| formula | system | functional | remark | Arrhenius parameter E_a of molecular desorption at 400 °C [eV] | base-10 logarithm of the Arrhenius A factor for non-dissociative desorption in s⁻¹ at 400 °C | 250 °C rate constant for desorption as the intact molecule, as log10(k/s⁻¹) | 400 °C rate constant for desorption as the intact molecule, as log10(k/s⁻¹) | 550 °C rate constant for desorption as the intact molecule, as log10(k/s⁻¹) |
|---|---|---|---|---|---|---|---|---|
| bare (110) face of molybdenum | MoCl5 adsorbed on a full inhibitor layer of pivalic acid (bound by tBuCOOH → C5H9O* + O* + ½ H2; 2.6 per nm²), cell footprint 1.54 nm² | transition-state theory on r²SCAN+rVV10 | not checked against measurements; it binds more strongly between the inhibitors; the adsorbed precursor is ionized, so this holds only at about one per cell; with estimated vibrations | 0.99 | 16.8 | 7.2 | 9.4 | 10.7 |